Crystal & Symmetry & Case & Method & Result \\
\hline
trigonal Ti$_{9}$VSi$_{6}$ & P312 & neutral interstitial Ti, 32-atom cell & r2SCAN meta-GGA & maximum change in position of a host atom 2.755 Å \\
monoclinic ScVP$_{2}$O$_{8}$ & C2/m & - & DFT (PBEsol) & net magnetization 0.2 μB per atom \\
tetragonal TiRuAgAl & I$\bar{4}$m2 & (100) facet, 5.6 Å film & DFT (PBEsol) & surface formation energy 2.0 J m⁻² \\
orthorhombic nickel trialuminide & Pmmm & substitutional Ge impurity at the Al site (next to 10 Al and 2 Ni), 1 in 24 & PET-OMAD-S (machine-learned potential) & substitution energy E$_{sub}$ 0.3 eV \\
HgSbTeI & Cm & Al substituting for Hg, 1 in 6 & r2SCAN meta-GGA & substitution energy E$_{sub}$ 0.3 eV \\
cubic ZrCd$_{3}$ & Pm$\bar{3}$m & neutral Cd vacancy defect, 32-atom cell & DFT-LDA & density of states within about 0.4 eV of the Fermi energy 0.817 states/eV per atom \\
tetragonal SrLaCu$_{2}$Ga$_{12}$ & I4/mmm & - & r2SCAN meta-GGA & density 6.592 g cm⁻³; mean distance to the closest neighbouring atom 2.623 Å; unit-cell edge length a 6.227 Å; c-axis lattice parameter 15.46 Å; mean separation ⟨d⟩ between strontium and its 16 closest neighbors 3.364 Å; mean separation ⟨d⟩ between lanthanum and its 16 closest neighbors 3.371 Å \\
cubic Li$_{4}$Mg$_{4}$BiAs$_{3}$ & P$\bar{4}$3m & - & DD-r2SCANH & calculated electronic band gap 1.5 eV \\